First-principles data

crystal  space group  method  result
CuSi3P4  Fmm2, no. 42  r2SCAN  Bader partial charge averaged over Cu sites 0.27 e; Bader partial charge averaged over Si sites 1.92 e; Bader partial charge averaged over P sites -1.50 e
Y3SiSe2  Immm  r2SCAN  σ_abs/V for a small spherical nanoparticle in water at λ = 400–700 nm 14 μm²/μm³; σ_abs/V for a small spherical nanoparticle in water at λ = 700–1350 nm 14 μm²/μm³
Cs5AtBr4  Immm, no. 71  r2SCAN+rVV10 shifted to the HSE06 gap  n(0) 1.66; optical permittivity ε_opt 2.76; real refractive index (589 nm) 1.69; long-wavelength Δn 0.002; double refraction for 589 nm light 0.002; Abbe value 31
SrLaMnWO6  I-4, no. 82  r2SCAN  mean Mn spin moment together with the spin it induces in its surroundings 4.79 μB; mean W spin moment together with the spin it induces in its surroundings 0.89 μB
Sc4Rh2PdAu  R-3m, no. 166  r2SCAN  Drude plasma frequency 5.77 eV; vF,rms 6.30 ×10⁵ m/s; ρλ 9.56 ×10⁻¹⁶ Ω m²; minimum plasma frequency 5.75 eV; highest plasma frequency ωp in any direction 5.79 eV; ρλ product along the best axis 9.51 ×10⁻¹⁶ Ω m²
Ca3Ni2Al7  R-3m, no. 166  r2SCAN  R at λ = 450 nm 53 %; R at λ = 550 nm 51 %; R at λ = 633 nm 51 %; R at λ = 650 nm 51 %
Tl2MnNpTe4  P2/m, no. 10  r2SCAN+rVV10  formation energy from the elements -0.68 eV per atom
Sr2Mg3Au2  C2/m, no. 12  r2SCAN  total DOS at the Fermi energy calculated with SOC 0.48 per eV per atom
MgPd5As  P4/mmm, no. 123  r2SCAN  R at λ = 450 nm 57 %; R at λ = 550 nm 60 %; R at λ = 633 nm 63 %; R at λ = 650 nm 63 %
CrNi2Zn  P4/mmm, no. 123  r2SCAN  largest sphere-integrated spin magnetisation 2.60 μB
Ba4FeRuO8  Cmmm, no. 65  r2SCAN+U  hole effective mass along the c axis 3.0 m_0; effective hole mass parallel to a 8.2 m_0; hole eff. mass (b direction) 16 m_0
C15H5BBr2Cl4F2N2O  P-1, no. 2  r2SCAN+rVV10  mean atomic volume 13.8 Å^3/atom
Rb2PdBi2  Cmcm  r2SCAN + spin-orbit coupling  energy separation of the spin-split valence bands 0.00 meV; linear spin-splitting coefficient for holes 0.00 eV Å; magnitude of the conduction-band spin splitting 0.00 meV; conduction band spin splitting parameter αc 0.00 eV Å
La2Mg2Sb2N  I4/mmm  r2SCAN  shear modulus 40.6 GPa; tensile modulus 100 GPa; Poisson's coefficient ν 0.24; density ρ 5.73 g/cm³; modulus of hydrostatic compression 63.2 GPa; universal anisotropy index A^U 1.3
K2NaAcBr6  P21/c, no. 14  r2SCAN+rVV10  mean energy of the filled bromine 4p states measured from the valence band edge -0.74 eV
Zr4CoNiP2  Pm, no. 6  r2SCAN  shear modulus 89.8 GPa; tensile modulus 226 GPa; Poisson's coefficient ν 0.26; density ρ 6.76 g/cm³; modulus of hydrostatic compression 155 GPa; universal anisotropy index A^U 0.21
Tl3Nd2SmSe6  C2/m, no. 12  r2SCAN+rVV10 shifted to the HSE06 gap  n(0) 2.74; optical permittivity ε_opt 7.50; real refractive index (589 nm) 3.01; long-wavelength Δn 0.044; double refraction for 589 nm light 0.057; direct optical absorption onset E_onset at 1 μm⁻¹ 2.64 eV
PtCuZnAl  F-43m, no. 216  r2SCAN  stiffness matrix element C11 178 GPa; stiffness matrix element C12 164 GPa; stiffness matrix element C44 91.1 GPa
Fe2(C2O4)(HPO4)2·4H2O  P21/c  r2SCAN+U+rVV10  mean Fe spin moment together with the spin it induces in its surroundings 5 μB
WPd2  Immm, no. 71  r2SCAN  stiffness matrix element C44 159 GPa; stiffness matrix element C55 69.7 GPa; stiffness matrix element C66 146 GPa
Ir2HfAl  P4/mmm, no. 123  r2SCAN  calculated Eg^SOC 0.00 eV
ZnNbO3F  C2/m, no. 12  r2SCAN  shortest Nb–O distance 1.77 Å; shortest Zn–O distance 1.93 Å; shortest Zn–F distance 2.08 Å
Y4CoSn  C2/c  r2SCAN  shortest Y–Co distance 2.81 Å; shortest Y–Sn distance 3.17 Å
Fr5IBr4  Immm  r2SCAN+rVV10  Bader volume averaged over Fr sites 46.7 Å³; Bader volume averaged over I sites 61.0 Å³; Bader volume averaged over Br sites 49.2 Å³
Ag2Cr2USe6  C2/m, no. 12  r2SCAN  mean atomic volume 22.7 Å^3/atom
ScCl3·6H2O  P21/c, no. 14  r2SCAN+rVV10  stiffness matrix element C11 33.7 GPa; stiffness matrix element C12 16.1 GPa; stiffness matrix element C13 13.7 GPa; stiffness matrix element C22 29.2 GPa; stiffness matrix element C23 11.9 GPa; stiffness matrix element C33 26.5 GPa
Ra2HfS4  I4/mmm  r2SCAN+rVV10  energy above the ground-state hull 0.0 meV per atom; E_coh 5.41 eV per atom; density ρ 6.34 g/cm³; formation enthalpy with spin-orbit coupling -2.212 eV per atom
O3-NaCrO2  R-3m  r2SCAN+U shifted to the HSE06 gap  direct optical absorption onset E_onset at 1 μm⁻¹ 5.12 eV; calculated absorption onset relative to the band gap 0.27 eV; direct optical absorption onset E_onset at 10 μm⁻¹ 5.33 eV; direct-transition absorption coefficient α(589 nm) 0.00 per μm; theoretical maximum power conversion efficiency of a 0.5 μm thick solar cell from direct absorption 0.0 %
Sc3Zn4Ge2  P-62m, no. 189  r2SCAN  interband ε2 at 0.5 eV 24; interband ε2 at 0.75 eV 20; interband ε2 at 1 eV 25; interband ε2 at 1.25 eV 23; interband ε2 at 1.5 eV 23; interband ε2 at 2 eV 24
Rb2Ge2S5  C2/c, no. 15  r2SCAN+rVV10  stiffness matrix element C44 6.0 GPa; stiffness matrix element C55 7.5 GPa; stiffness matrix element C66 10.7 GPa; stiffness matrix element C15 -4.6 GPa; stiffness matrix element C25 -0.3 GPa; stiffness matrix element C35 -4.2 GPa
Rb2C3O3N3H  Cmcm, no. 63  r2SCAN  2p-projected electron count per N site in the occupied bands 3.9; mean energy of the filled nitrogen 2p states measured from the valence band edge -3.68 eV; 1s-projected electron count per H site in the occupied bands 0.5; mean energy of the filled hydrogen 1s states measured from the valence band edge -8.03 eV
SrAu6Ge2  P4/mmm, no. 123  r2SCAN  incompressibility 96 GPa